DFT results

formula, space group, case, functional, remark, result
ZrCuSn, P63mc, "(11-20) surface, 4.4 Å film", HISS, doubtful: it includes the strain energy of another functional's geometry, surface formation energy 1.40 J m-2
TiCu9In2, C2/m, "neutral Cu-on-In antisite, 36-atom cell", DFT (LDA), -, mean density of states in a window of roughly ±0.4 eV centred on EF 0.530 states/eV per atom